- MgZrO3 [R-3]: PBE Voigt–Reuss–Hill shear modulus 70.24 GPa, Hill-averaged Young's modulus 181.2 GPa, elastic stiffness constant C11 274.1 GPa, elastic stiffness constant C12 128.5 GPa, elastic stiffness constant C13 74.40 GPa, elastic stiffness constant C33 216.1 GPa
- tetragonal ZrH2: LDA electronic DOS in a window of about ±0.4 eV centered on the Fermi energy 0.258 states/eV per atom